First-principles data

Crystal; Space group; Case; Functional; Remark; Result
aluminum diffusing along a symmetric Σ3 (112)[1-10] tilt boundary in FCC iridium; -; -; DFT-PBEsol; the same calculation in r2SCAN missed its lab check; "Al_Ir–V_Ir pair migration barrier along [1-10] 1.44 eV; Al_Ir–V_Ir pair migration barrier along [11-1] 1.73 eV; aluminum interstitial or interstitialcy migration barrier in the [1-10] direction 1.56 eV"
amorphous In-Zn oxide (In:Zn = 2:1); -; "In atom (bonded to 6 O; 3.43 Å from the defect) at an O vacancy holding one H (charge +1; as H on metal; the missing O was bonded to 4 In; nearest metals In at 2.1 Å, In at 2.2 Å, In at 2.4 Å, In at 2.8 Å and Zn at 3.7 Å)"; DFT-r2SCAN; "such values missed their lab check, which had only other elements; a learned potential made the glass; the structure isn't a minimum in HSE06"; "nuclear quadrupole interaction constant C_Q(¹¹⁵In) -242 MHz; asymmetry parameter η of the electric field gradient tensor 0.35"
TiHF3···H2 precursor complex on the gas-phase protolysis pathway to TiH2F2 + HF; -; total electron spin 0; PW6B95-D3(BJ)//ωB97X-D3(BJ); not checked against measurements; enthalpy at 298 K with respect to the infinitely separated reactants 0.3 kJ/mol
cubic In2O3; -; vacancy–Zn defect pair (V(In)–Zn(In)), 6-fold O-coordinated In site (mean distance 2.18 Å) and 6-fold O-coordinated In site (mean distance 2.19 Å), total magnetic moment 3 μB for q = +1 and 2 μB for q = 0; DD-r²SCAN; "the same atoms are lower as another defect; the spin is unsure"; "total mass-weighted distortion ΔQ (+1/0) 3.03 amu^½ Å; maximum ionic displacement between the +1 and 0 charge states 0.17 Å"
a-InGaZnO (In:Ga:Zn = 1:2:1); -; "O atom (bonded to 2 Ga and 2 Zn; 2.97 Å from the defect) at interstitial H (charge -1; as H on metal; nearest metals Ga at 1.6 Å, Zn at 2.2 Å, Zn at 2.6 Å, Ga at 3.1 Å and Ga at 3.2 Å)"; DFT-r2SCAN; "not checked against measurements; a learned potential made the glass; usually not the lowest form at this charge; includes a lasting rearrangement of the glass; without the cell's charged background, about 0.2 eV higher per unit of positive charge; with the core hole its sign may differ"; "ΔE_B(O 1s, initial state) with respect to the pristine-film O average -0.34 eV; initial-state contribution to the O 1s binding energy shift, referenced to the same atom with no defect present -0.67 eV"
α-cristobalite SiO2(101) surface with 4.9 single silanol groups per nm²; -; "C atom (in a molecule with no bond to the surface; bonded to 2 H, O and C; one of 2 alike) of intact adsorbed SiHMe(OEt)2, adsorbed at an areal density of 0.61/nm²"; r²SCAN on r²SCAN+rVV10 geometries; -; "net Bader charge of the carbon atom in the ground state 0.47 e; Bader atomic charge q(C) in the core-hole final state, hole charge counted -0.58 e; ΔN_Bader of the adsorbate (core-hole state minus ground state, overestimates charge transfer) 0.05"
gas-phase ligand exchange Rh(C2H4)2(acac) + SiH3N(CH3)2 → Rh(N(CH3)2)(C2H4)2 + SiH3OC(CH3)(CHC(CH3)(O)); -; acac: acetylacetonate; r²SCAN-D4//ωB97X-D3(BJ); not checked against measurements; 298 K enthalpy of the transition structure for elementary step 1 of 2 on the singlet PES relative to infinitely separated reactants 55.2 kJ/mol
θ-TaN; P-6m2; vacancy–Sn defect pair (V(Ta)–Sn(Ta)), lowest-energy structure on the migration pathway; DFT-r2SCAN; not checked against measurements; "site-projected magnetic moment at the solute, μ_solute 0.0 Bohr magnetons; difference in total spin moment between the defective and perfect supercells, M(defect) − M(perfect) 0.9 Bohr magnetons"
a-Ga2O3; -; "Ga atom (bonded to 4 O; 3.45 Å from the defect) at an O vacancy with one H 2.5 Å away (charge -1; as H on metal; the missing O was bonded to 3 Ga; the metals nearest to the vacant site are Ga at 1.1 Å, Ga at 1.6 Å, Ga at 2.5 Å, Ga at 3.1 Å and Ga at 3.4 Å)"; LAK on r²SCAN geometries; "such values missed their lab check; a learned potential made the glass; metals trap two of the electrons"; ⁷¹Ga quadrupole coupling C_Q (eQV_zz/h) 26.4 MHz
O interface diffusion at the Rh(111) ∥ β-Si3N4(0001) CSL interface; -; commensurate 25:3 interface supercell, rotated 30°, Si3N4 strained 2%/2%; DFT-r2SCAN; "this method missed its lab check; an idealized interface"; substitutional oxygen energy relative to the most stable oxygen state there 0.00 eV
GaAs (F-43m) with B on 1.56% of the Ga sites (3.4×10²⁰ cm⁻³); -; periodic array of neutral dopants, at the undoped r2SCAN lattice, no spin-orbit coupling; LAK on r²SCAN geometries; not checked against measurements; "CB group velocity divided by that of the pristine host, corrected for supercell folding and taken at the level one electron per impurity atom would reach 0.98; conduction-band unfolding weight at the nominal Fermi energy for one electron per impurity 97 %; B contribution to the conduction band at the energy reached by filling it with one electron per dopant 3.6 %; contribution of the replaced host atom to the conduction band before doping, at the Fermi level for one electron per dopant 0.9 %"
c-BN; -; vacancy–Zr defect pair (V(B)–Zr(B)), lowest-energy structure on the migration pathway; DFT-HSE06; not checked against measurements; "trace of the relaxation volume tensor for q = -2, E_F at the VBM 16.4 Å³; relaxation volume at charge -2, Fermi level at the bottom of the conduction band 15.3 Å³"
an O vacancy in amorphous In-Al-Zn oxide (In:Al:Zn = 3:1:2); -; mean over 3 sites with 2 In + 2 Zn around the O site, Fermi level at the conduction band minimum, against ½O2; DFT-HSE06; "a learned potential made the glass; not checked against measurements"; E_f (q = +2) 3.36 eV
Si(111)(2×2) + 1.3 Cl/nm², adsorbed on the bare adatom–rest-atom surface; -; reaction 1/2 Cl2(g) → Cl(surface), surface area of 1.53 nm² per cell; rev-vdW-DF2//r²SCAN+rVV10; r2SCAN+rVV10 missed its lab check on metals; coverage-averaged reaction energy, 0 → this coverage -2.51 eV
CoAl; Pm-3m; in tension along [211], other stresses relaxed; DFT-r2SCAN; run without spin, though a magnetic state lies lower at the highest stress; "length of the most stretched Co–Co bond at 0% tensile strain 2.820 Å; length of the most stretched Co–Co bond at 1% tensile strain 2.841 Å; length of the most stretched Co–Co bond at 2.5% tensile strain 2.874 Å; length of the most stretched Co–Co bond at 5% tensile strain 2.934 Å; length of the most stretched Co–Co bond at 7.5% tensile strain 2.998 Å; length of the most stretched Co–Co bond at 10% tensile strain 3.063 Å"
c-C5H5(a) + O(a) → c-[CCHCHCHCH](a) + OH(a) on Cu(111); -; -; harmonic transition-state theory on RPBE//rev-vdW-DF2; -; "common logarithm of the rate constant of the forward reaction in s⁻¹ per site, at 200 °C and unit coverages 1.9; common logarithm of the rate constant of the forward reaction in s⁻¹ per site, at 300 °C and unit coverages 3.8; common logarithm of the rate constant of the forward reaction in s⁻¹ per site, at 400 °C and unit coverages 5.1; base-10 logarithm of the per-site reverse rate constant in s⁻¹ at 300 °C and unit coverages 9.0"